Computed values

At the r²SCAN+D3(BJ) level, SnTi2Hf2S10 [No. 12] (+1.6% (100) biaxial strain) shows an orientationally averaged effective hole mass (harmonic average) of 0.743 mₑ, a strain energy Es of 3.055 meV per atom and an average in-plane normal stress (+ tensile, − compressive) of 1.522 GPa.
At the MACE-MPA-0 (machine-learned potential) level, ordered Zr0.75Ti0.25O2 [No. 215] (+2.4% biaxial strain parallel to (001), zero out-of-plane strain) shows a strain energy Es of 18.91 meV per atom and an average in-plane normal stress (+ tensile, − compressive) of 10.53 GPa.